When ordered Ga₀.₂Al₀.₈P (#44) is calculated with LDA, the bulk modulus B is 90 GPa. When BiSbAs₂O₈ (#6) is calculated with rVV10, the bulk modulus B is 47 GPa. When cubic perovskite SrNbO₃ (#221) (in the unit cell of BaNbO₃) is calculated with SevenNet-l3i5 (machine-learned potential), the bulk modulus B is 147 GPa. We ran PET-OMAD-S (machine-learned potential) on ordered In₀.₂₅Ga₀.₃₇₅Sc₀.₃₇₅N (#6) and found that its bulk modulus B is 145 GPa. We ran PET-OMAD-S (machine-learned potential) on In₂AlSbAs₂ (#8) and found that its bulk modulus B is 53 GPa. When TlGaSSe (#187) is calculated with PET-OMat-S+D3(BJ) (machine-learned potential), the bulk modulus B is 29 GPa. We ran PBE on Ti₂N₂O (#36) and found that its bulk modulus B is 101 GPa. As measured, SiO2 (P3121) has a bulk modulus of 36.5 GPa (quartz, isotropic polycrystalline average). When quartz (SiO₂) (#152) is calculated with rigid-ion Morse (force field), the bulk modulus B is 38 GPa. When Ag₅CuSn₂ (#6) is calculated with PET-OMat-S (machine-learned potential), the bulk modulus B is 75 GPa. When MnFeC₂O₆ (#148) is calculated with MACE-MPA-0 (machine-learned potential), the bulk modulus B is 101 GPa. We ran PBE on RbAu₃Se₂ (#164) and found that its bulk modulus B is 9 GPa. We ran PBE on vacancy-ordered double perovskite Cs2MoCl6 (Fm-3m) and found that its bulk modulus B is 9 GPa. When Bi3PO7 (P-1) is calculated with SevenNet-0+D3(BJ) (machine-learned potential), the bulk modulus B is 89 GPa. We ran PET-OMAD-S (machine-learned potential) on ordered Mg₀.₅Zn₀.₅WO₄ (#3) and found that its bulk modulus B is 147 GPa. When ordered Si₀.₅Ge₀.₅ (#187) is calculated with RPBE, the bulk modulus B is 70 GPa. We ran MACE-MPA-0 (machine-learned potential) on Ni2CdZnO4 (Cm) (remark: not the ground state; doubtful: it relaxed to a cell whose proportions differ from the given one's by over 8%) and found that its bulk modulus B is 118 GPa. When OsSnSe (#31) is calculated with vdW-DF-cx, the bulk modulus B is 129 GPa. We ran PET-OMat-S (machine-learned potential) on Pb₂SnSeTe₂ (#164) and found that its bulk modulus B is 41 GPa. We ran PBEsol on ordered YIn₀.₅Ga₀.₅O₃ (#146) and found that its bulk modulus B is 163 GPa. When ordered InP₀.₂₅As₀.₅Sb₀.₂₅ (#160) is calculated with PET-OMat-S (machine-learned potential), the bulk modulus B is 45 GPa. When L12 Au3Ag (Pm-3m) is calculated with PET-OMAD-S (machine-learned potential), the bulk modulus B is 145 GPa. We ran rigid-ion Morse (force field) on ordered Sn₀.₂₅Si₀.₇₅O₂ (#5) and found that its bulk modulus B is 10 GPa. We ran MACE-MPA-0 (machine-learned potential) on HfFeB (#189) and found that its bulk modulus B is 197 GPa. In the lab, BaCl2 (Pnma) shows a bulk modulus of 47.2 GPa. When cubic BaCl₂ (#225) is calculated with SevenNet-0 (machine-learned potential), the bulk modulus B is 27 GPa. We ran PET-OMAD-S (machine-learned potential) on Al5B2As7 (R3m) and found that its bulk modulus B is 77 GPa. When BaLaBi2Sb2 (Cm) is calculated with PET-OMAD-S (machine-learned potential), the bulk modulus B is 38 GPa. We ran SevenNet-l3i5 (machine-learned potential) on MgCd2ZnTe4 (P3m1) and found that its bulk modulus B is 35 GPa. When InS (#12) is calculated with PBE+D3(BJ), the bulk modulus B is 37 GPa. When TaTi₃C₄ (#221) is calculated with SevenNet-0 (machine-learned potential), the bulk modulus B is 271 GPa. When Ba2FeTaO6 (P4/mmm) is calculated with PET-OMat-S (machine-learned potential) (remark: not the ground state), the bulk modulus B is 142 GPa. We ran PBEsol on In3P2Sb (Imm2) (on the lattice of In3As2Sb) and found that its bulk modulus B is 40 GPa. When FeTi2S3Se (Cm) is calculated with PET-OMat-S (machine-learned potential), the bulk modulus B is 61 GPa.